DFT results

Compound  Case  Theory  Remark  Result
near-interface V_O, amorphous Al₂O₃ on 1L MoS₂  z = 1.5 Å into amorphous Al₂O₃, with z = 0 at interface 1  r²SCAN+rVV10  one site in one model; one charge is only metastable; includes a wider rearrangement of the stack; a lower structure may be missing; the same calculation in HSE06 missed its lab check  energy separation from the monolayer MoS₂ VBM up to the (+2/+1) transition level 3.16 eV; energy separation from the monolayer MoS₂ VBM up to the (+2/0) transition level 2.55 eV
O vacancy plus H close to the interface between amorphous SiO₂ and a MoS₂ monolayer  z = 1.8 Å into amorphous SiO₂, with z = 0 at interface 1  HISS  one site in one model; includes a wider rearrangement of the stack; the same calculation in HSE06 missed its lab check  energy separation from the monolayer MoS₂ VBM up to the (+1/0) transition level 1.87 eV
interstitial hydrogen near the interface between amorphous HfO₂ and monolayer MoS₂  depth of 0.5 Å in amorphous HfO₂ from interface 2, 1 O neighbor(s) in charge state +1, 1 Hf neighbor(s) in charge state -1  HISS  one site in one model; one charge is only metastable; the same calculation in HSE06 missed its lab check  energy separation from the monolayer MoS₂ VBM up to the (+1/-1) transition level 3.34 eV